First-principles data

[harmonic transition-state theory on rev-vdW-DF2] the reaction H2O* → OH* + H* on Rh(100) (remark: this method missed its lab check on barriers): base-10 logarithm of the forward reaction rate constant in s⁻¹ at 200 °C = 7.2, base-10 logarithm of the forward reaction rate constant in s⁻¹ at 300 °C = 8.0, base-10 logarithm of the forward reaction rate constant in s⁻¹ at 400 °C = 8.5, log10 of the site-normalized backward rate constant in s⁻¹ at unit coverages, 300 °C = 5.6, log10 of the reaction probability per incident gas molecule at 300 °C = -2.5
[harmonic transition-state theory on rev-vdW-DF2] decomposition of SiH2I2* to SiHI2* + H* over silicon-terminated Mo3Si(110) with preadsorbed bromine (7.4 atoms/nm²), 1.35 nm² cell (remark: this method missed its lab check on clean surfaces' barriers; the layer rearranges into a higher form than its reference, and a lower one may exist; only an estimate, as no saddle converged): base-10 logarithm of the forward reaction rate constant in s⁻¹ at 200 °C = 3.9, base-10 logarithm of the forward reaction rate constant in s⁻¹ at 300 °C = 5.4, base-10 logarithm of the forward reaction rate constant in s⁻¹ at 400 °C = 6.5
[harmonic transition-state theory on r²SCAN+rVV10//rev-vdW-DF2] surface reaction Al(N(CH3)2)Cl(ads) → AlCl(ads) + N(CH3)2(ads) on aluminum-terminated NiAl(100) (remark: the same calculation in rev-vdW-DF2 missed its lab check on barriers): base-10 logarithm of the forward reaction rate constant in s⁻¹ at 200 °C = 3.1, base-10 logarithm of the forward reaction rate constant in s⁻¹ at 300 °C = 4.9, base-10 logarithm of the forward reaction rate constant in s⁻¹ at 400 °C = 6.2, log10 of the site-normalized backward rate constant in s⁻¹ at unit coverages, 300 °C = 3.3
[harmonic transition-state theory on rev-vdW-DF2] reaction ScCl3* + Si* → ScCl2* + SiCl* on Sc/Si-terminated ScSi(010) (axes c < a < b) (remark: this method missed its lab check on barriers; close to its periodic image, so may depend on the cell's size): base-10 logarithm of the per-site forward rate constant in s⁻¹ at 200 °C and unit coverages = -14.0, base-10 logarithm of the per-site forward rate constant in s⁻¹ at 300 °C and unit coverages = -9.3, base-10 logarithm of the per-site forward rate constant in s⁻¹ at 400 °C and unit coverages = -6.0
[harmonic transition-state theory on rev-vdW-DF2] reaction Ir(hfac)(CO)2* + H* → Ir(CO)2* + Hhfac* on Ir(211) precovered with 5.5 H per nm², 1.82 nm² cell, Hhfac: hexafluoroacetylacetone (enol), hfac: hexafluoroacetylacetonate (remark: this method missed its lab check on clean surfaces' barriers; may be too fast, as any rise to the separated fragments isn't counted): base-10 logarithm of the per-site forward rate constant in s⁻¹ at 200 °C and unit coverages = 5.7, base-10 logarithm of the per-site forward rate constant in s⁻¹ at 300 °C and unit coverages = 7.0, base-10 logarithm of the per-site forward rate constant in s⁻¹ at 400 °C and unit coverages = 7.9
[harmonic transition-state theory on r²SCAN+rVV10//rev-vdW-DF2] the reaction Al(acac)Cl* → AlCl* + acac* on Al/Cu-terminated η2-CuAl(001) (axes b < c < a), acac: acetylacetonate (remark: the same calculation in rev-vdW-DF2 missed its lab check on barriers): base-10 logarithm of the forward reaction rate constant in s⁻¹ at 200 °C = -5.4, base-10 logarithm of the forward reaction rate constant in s⁻¹ at 300 °C = -1.7, base-10 logarithm of the forward reaction rate constant in s⁻¹ at 400 °C = 0.8, log10 of the site-normalized backward rate constant in s⁻¹ at unit coverages, 300 °C = 8.2
[harmonic transition-state theory on RPBE//rev-vdW-DF2] reaction H2* + Cl* → HCl* + H* on Al-terminated Al3Ti(110) precovered with 11.4 Cl per nm², 1.4 nm² cell (remark: the surface itself rearranges; an adsorbed state may be short-lived; the layer rearranges into a lower form than its reference; the layer has a lower arrangement that the search missed; the barrier may be far too high, as the path may not begin at the reactant's lowest pose; the layer rearranges into a higher form than its reference, and a lower one may exist; may include a further rebuilding of the surface; a lower path, on which other bonds change too, may exist; a lower path may have been missed): base-10 logarithm of the per-site forward rate constant in s⁻¹ at 200 °C and unit coverages = -20.1, base-10 logarithm of the per-site forward rate constant in s⁻¹ at 300 °C and unit coverages = -15.0, base-10 logarithm of the per-site forward rate constant in s⁻¹ at 400 °C and unit coverages = -11.5
[harmonic transition-state theory on RPBE//rev-vdW-DF2] reaction SiH2I2* → SiH2I* + I* on Si-terminated C54-TiSi2(111) precovered with 3.9 (Cp) per nm², 1.82 nm² cell (remark: an adsorbed state may be short-lived; it may split as it lands; the layer has a lower arrangement that the search missed; the barrier may be far too high, as the top wasn't joined to the reactant; no saddle, as the path falls straight to the products; the reactant is unbound in this method, so this means little): base-10 logarithm of the forward reaction rate constant in s⁻¹ at 200 °C = -8.7, base-10 logarithm of the forward reaction rate constant in s⁻¹ at 300 °C = -5.2, base-10 logarithm of the forward reaction rate constant in s⁻¹ at 400 °C = -2.7
[harmonic transition-state theory on optB88-vdW//rev-vdW-DF2] splitting of surface-bound Ta(CH3O)(NH2) into surface-bound Ta(NH2) and CH3O on the nitrogen-terminated (10-11) face of the epsilon phase of TaN (remark: the same calculation in rev-vdW-DF2 missed its lab check on barriers): base-10 logarithm of the forward reaction rate constant in s⁻¹ at 200 °C = 3.2, base-10 logarithm of the forward reaction rate constant in s⁻¹ at 300 °C = 4.8, base-10 logarithm of the forward reaction rate constant in s⁻¹ at 400 °C = 5.9, log10 of the site-normalized backward rate constant in s⁻¹ at unit coverages, 300 °C = 7.4
[harmonic transition-state theory on RPBE//rev-vdW-DF2] surface reaction RhCl(CO)2(ads) → RhCl(CO)(ads) + CO(ads) on Al/Rh-terminated RhAl(110) with preadsorbed Rh at a coverage of 15.8 nm⁻², 1.01 nm² cell (remark: the surface itself rearranges; may be too fast, as any rise to the separated fragments isn't counted): base-10 logarithm of the forward reaction rate constant in s⁻¹ at 200 °C = 10.7, base-10 logarithm of the forward reaction rate constant in s⁻¹ at 300 °C = 11.1, base-10 logarithm of the forward reaction rate constant in s⁻¹ at 400 °C = 11.4, log10 of the reaction probability per incident gas molecule at 300 °C = 0.0
[harmonic transition-state theory on RPBE//rev-vdW-DF2] the reaction Co(iPr-dad)* → Co* + iPr-dad* on Co/Si-terminated CoSi2(110), iPr-dad: 1,4-diisopropyl-1,4-diazabutadiene (remark: no saddle was found on the path): base-10 logarithm of the forward reaction rate constant in s⁻¹ at 200 °C = 10.8, base-10 logarithm of the forward reaction rate constant in s⁻¹ at 300 °C = 11.3, base-10 logarithm of the forward reaction rate constant in s⁻¹ at 400 °C = 11.7, log10 of the site-normalized backward rate constant in s⁻¹ at unit coverages, 300 °C = 9.8
[harmonic transition-state theory on RPBE//rev-vdW-DF2] the reaction SiH3CH3* → SiH2CH3* + H* on Co/Si-terminated CoSi(100) precovered with 13.7 Si per nm², 1.17 nm² cell (remark: the reactant is unbound in this method, so this means little): base-10 logarithm of the forward reaction rate constant in s⁻¹ at 200 °C = 4.2, base-10 logarithm of the forward reaction rate constant in s⁻¹ at 300 °C = 5.4, base-10 logarithm of the forward reaction rate constant in s⁻¹ at 400 °C = 6.3
[harmonic transition-state theory on rev-vdW-DF2] the reaction AlH2(N(CH3)3)* → AlH2* + N(CH3)3* on Al-terminated D023-ZrAl3(110) (remark: this method missed its lab check on barriers): base-10 logarithm of the forward reaction rate constant in s⁻¹ at 200 °C = 6.8, base-10 logarithm of the forward reaction rate constant in s⁻¹ at 300 °C = 7.9, base-10 logarithm of the forward reaction rate constant in s⁻¹ at 400 °C = 8.7, log10 of the site-normalized backward rate constant in s⁻¹ at unit coverages, 300 °C = 7.7
[harmonic transition-state theory on rev-vdW-DF2] the reaction CH3O* → HCHO* + H* on Si-terminated Mo5Si3(110) (remark: this method missed its lab check on barriers): base-10 logarithm of the forward reaction rate constant in s⁻¹ at 200 °C = -1.6, base-10 logarithm of the forward reaction rate constant in s⁻¹ at 300 °C = 0.9, base-10 logarithm of the forward reaction rate constant in s⁻¹ at 400 °C = 2.7, log10 of the site-normalized backward rate constant in s⁻¹ at unit coverages, 300 °C = 0.9
[harmonic transition-state theory on rev-vdW-DF2] reaction Mo(N(CH3)2)4* + H* → Mo(N(CH3)2)3* + HN(CH3)2* on Si-terminated tetragonal MoSi2(112) precovered with 4.8 H per nm², 1.65 nm² cell (remark: this method missed its lab check on clean surfaces' barriers; the barrier may be too low, as DFT didn't follow the whole path; DFT didn't follow the whole path; may be too fast, as any rise to the separated fragments isn't counted): base-10 logarithm of the per-site forward rate constant in s⁻¹ at 200 °C and unit coverages = -2.8, base-10 logarithm of the per-site forward rate constant in s⁻¹ at 300 °C and unit coverages = 0.0, base-10 logarithm of the per-site forward rate constant in s⁻¹ at 400 °C and unit coverages = 2.0
[harmonic transition-state theory on r²SCAN+rVV10//rev-vdW-DF2] the reaction HfNI* + H* → HfN* + HI* on Hf/N-terminated HfN(100) (remark: the same calculation in rev-vdW-DF2 missed its lab check on barriers; freeing the products takes more than this barrier; the path's real top is probably higher; only an estimate, as no saddle converged; a reactant or product has no intact minimum): base-10 logarithm of the per-site forward rate constant in s⁻¹ at 200 °C and unit coverages = -18.7, base-10 logarithm of the per-site forward rate constant in s⁻¹ at 300 °C and unit coverages = -13.3, base-10 logarithm of the per-site forward rate constant in s⁻¹ at 400 °C and unit coverages = -9.5
[harmonic transition-state theory on rev-vdW-DF2] reaction Ru(C6H6)(tmm)* → Ru(tmm)* + C6H6* on Ru(0001) precovered with 10.1 H per nm², 1.59 nm² cell, tmm: trimethylenemethane (remark: this method missed its lab check on clean surfaces' barriers; the search may have missed a lower arrangement of the layer; DFT didn't follow the whole path; may be too fast, as any rise to the separated fragments isn't counted): base-10 logarithm of the forward reaction rate constant in s⁻¹ at 200 °C = 1.8, base-10 logarithm of the forward reaction rate constant in s⁻¹ at 300 °C = 3.7, base-10 logarithm of the forward reaction rate constant in s⁻¹ at 400 °C = 5.0
[harmonic transition-state theory on rev-vdW-DF2] reaction MoCp2Cl2* → MoCp2Cl* + Cl* on Mo(110) precovered with 11.4 O per nm², 1.75 nm² cell (remark: this method missed its lab check on clean surfaces' barriers; the layer has a lower arrangement that the search missed; the barrier may be far too high, as the path may not begin at the reactant's lowest pose; the layer rearranges into a higher form than its reference, and a lower one may exist; no saddle was found on the path; may be too fast, as any rise to the separated fragments isn't counted): base-10 logarithm of the forward reaction rate constant in s⁻¹ at 200 °C = 7.4, base-10 logarithm of the forward reaction rate constant in s⁻¹ at 300 °C = 8.6, base-10 logarithm of the forward reaction rate constant in s⁻¹ at 400 °C = 9.5
[harmonic transition-state theory on rev-vdW-DF2] SiH3Cl* → SiH3* + Cl* step on CsCl-type RuSi(110) with Ru/Si termination and a tmm precoverage of 2.1 nm⁻², 0.97 nm² cell, tmm: trimethylenemethane (remark: this method missed its lab check on clean surfaces' barriers; it may split as it lands; the barrier may be too high, as the path starts above the reactants' lowest state; the path may rise further; only an estimate, as no saddle converged): base-10 logarithm of the forward reaction rate constant in s⁻¹ at 200 °C = 5.4, base-10 logarithm of the forward reaction rate constant in s⁻¹ at 300 °C = 6.7, base-10 logarithm of the forward reaction rate constant in s⁻¹ at 400 °C = 7.6
[harmonic transition-state theory on optB88-vdW//rev-vdW-DF2] the reaction RuCl2(CO)3* + AlCl2* → RuCl(CO)3* + AlCl3* on Al/Ru-terminated RuAl(110) (remark: the same calculation in rev-vdW-DF2 missed its lab check on barriers; the saddle has no imaginary mode on a rigid slab): base-10 logarithm of the per-site forward rate constant in s⁻¹ at 200 °C and unit coverages = 10.0, base-10 logarithm of the per-site forward rate constant in s⁻¹ at 300 °C and unit coverages = 10.5, base-10 logarithm of the per-site forward rate constant in s⁻¹ at 400 °C and unit coverages = 10.8, log10 of the site-normalized backward rate constant in s⁻¹ at unit coverages, 300 °C = 4.8
[harmonic transition-state theory on optB88-vdW//rev-vdW-DF2] Si3H8* ⟶ SiH3SiHSiH3* + H* on a 15.8 nm⁻² Si-precovered, Si-terminated PtSi(011) surface (b < a < c), 1.58 nm² cell (remark: the same calculation in rev-vdW-DF2 missed its lab check on clean surfaces' barriers; the surface itself rearranges; the search may have missed a lower arrangement of the layer): base-10 logarithm of the forward reaction rate constant in s⁻¹ at 200 °C = 5.8, base-10 logarithm of the forward reaction rate constant in s⁻¹ at 300 °C = 6.8, base-10 logarithm of the forward reaction rate constant in s⁻¹ at 400 °C = 7.5, log10 of the reaction probability per incident gas molecule at 300 °C = -4.1
[harmonic transition-state theory on optB88-vdW//rev-vdW-DF2] the reaction SiH3N(CH3)2* → SiH2N(CH3)2* + H* on Si-terminated TaSi2(10-12) precovered with 7.9 CH3O per nm², 1.53 nm² cell (remark: the same calculation in rev-vdW-DF2 missed its lab check on clean surfaces' barriers; the surface itself rearranges; the layer rearranges into a lower form than its reference; an adsorbed state may be short-lived; it may split as it lands; the layer has a lower arrangement that the search missed; counts from the reactant's rearranged layer; the top may be too high, as its layer is in a higher form than the reactant's; the search may have missed a lower arrangement of the layer; may include a further rebuilding of the surface; may be too fast, as any rise to the separated fragments isn't counted): base-10 logarithm of the forward reaction rate constant in s⁻¹ at 200 °C = -5.8, base-10 logarithm of the forward reaction rate constant in s⁻¹ at 300 °C = -3.2, base-10 logarithm of the forward reaction rate constant in s⁻¹ at 400 °C = -1.3
[harmonic transition-state theory on RPBE//rev-vdW-DF2] step cyclo[CH(SiCl)CHCHCHCH]* → cyclo[CH(Si)CHCHCHCH]* + Cl* on silicon-terminated HfSi(210) (axes b < c < a): base-10 logarithm of the forward reaction rate constant in s⁻¹ at 200 °C = 10.8, base-10 logarithm of the forward reaction rate constant in s⁻¹ at 300 °C = 11.1, base-10 logarithm of the forward reaction rate constant in s⁻¹ at 400 °C = 11.3, log10 of the site-normalized backward rate constant in s⁻¹ at unit coverages, 300 °C = 11.1
[harmonic transition-state theory on rev-vdW-DF2] decomposition of CH2CHCH2* to CH2CCH2* + H* over silicon-terminated NiSi2(111) with preadsorbed nickel (15.6 atoms/nm²), 1.15 nm² cell (remark: this method missed its lab check on clean surfaces' barriers): base-10 logarithm of the forward reaction rate constant in s⁻¹ at 200 °C = 3.2, base-10 logarithm of the forward reaction rate constant in s⁻¹ at 300 °C = 4.9, base-10 logarithm of the forward reaction rate constant in s⁻¹ at 400 °C = 6.1, log10 of the site-normalized backward rate constant in s⁻¹ at unit coverages, 300 °C = 11.7